Task: estimate the DFT (PBE) result for ScMnCo2 (Fm-3m).
Answer: highest magnetic moment on any atom 2.94 μ_B, saturation magnetization 0.95 T, modulus of the electron spin polarization P(E_F) 55 % and lowest energy among non-FM spin configurations, referenced to FM 84 meV per magnetic atom

Q: What does HSE06 hybrid DFT give for Li₂Be₂O₃ (lithium beryllium oxide) (I2₁3)?
A: The calculated band gap is 6.5 eV.

Task: estimate the r²SCAN+rVV10 result for Ba2CaBr6 (I4/m).
Answer: heat of formation -2.4 eV atom⁻¹

Task: estimate the r²SCAN+rVV10 result for Cs2ThSe3 (Cmcm).
Answer: atomic volume 42 Å³/atom

Task: estimate the r2SCAN meta-GGA result for BaPtSb (barium platinum antimonide) (P-6m2).
Answer: density 8.42 g/cm^3, formation energy with respect to competing phases -64 meV/atom, cohesive energy E_c 4.50 eV atom⁻¹ and total DOS at the Fermi energy 0.62 per eV per atom

Task: estimate the r2SCAN meta-GGA result for CsLiNb₂O₆ (cesium lithium niobium oxide) (P-3).
Answer: calculated direct band gap 4.41 eV

Q: What does r²SCAN+rVV10 give for NaAgI₂ (sodium silver iodide) (I-42d)?
A: The heat of formation is -0.8 eV atom⁻¹.

Q: What does HSEsol give for CsCaBi intermetallic (P4/nmm)?
A: The calculated direct band gap is 1.79 eV, the density is 4.81 g/cm^3 and the formation energy with respect to competing phases is -108 meV/atom.

Task: estimate the r2SCAN meta-GGA result for NpIr₂Si₂ (neptunium iridium silicide) (I4/mmm).
Answer: atomic volume 17 Å³/atom

Task: estimate the r2SCAN meta-GGA result for InAcO₃ (indium actinium oxide) (Pnma).
Answer: atomic volume 15 Å³/atom

Task: estimate the r2SCAN meta-GGA result for Ca₂NiFeO₆ (calcium nickel iron oxide) (P2₁/c).
Answer: heat of formation -2.1 eV atom⁻¹

Q: What does r2SCAN meta-GGA give for YCoSi (Pnma)?
A: The highest magnetic moment on any atom is 1.09 μ_B, the saturation magnetization is 0.00 T, the modulus of the electron spin polarization P(E_F) is 0.0 % and the lowest energy among non-FM spin configurations, referenced to FM is -39 meV per magnetic atom.